Computed values

compound, space group, case, theory, remark, result
MgAgZn2Se4, I-42m, "neutral argon interstitial (Ar(i)), 32-atom simulation cell, with respect to the elemental phases", DFT-PBEsol, doubtful: a reported test of magnetic order or of stability may not show what is said of it, formation enthalpy 1.04 eV
Rb3KAg2Sb2, Pm, "Ge substituting for Sb (site 2 of 2), 1 in 8", TASK, -, theoretical E_gap (HOMO-LUMO) 1.090 eV
Zr2TiFe2Cu, I4/mmm, -, DFT-r2SCAN, -, calculated density 7.343 g/cm^3; average nearest-neighbor distance 2.658 Å; unit-cell parameter a 4.374 Å; c-axis lattice parameter 19.18 Å; mean Zr–neighbor distance (8 nearest neighbors) 2.713 Å; mean Ti–neighbor distance (8 nearest neighbors) 2.703 Å
1T-TiS2, P-3m1, -, DFT (LDA), -, density of electronic states g(E) within roughly 0.4 eV on either side of the Fermi level 0.266 states/eV per atom; highest Gamma-point phonon wavenumber of the calculated cell 394.6 cm-1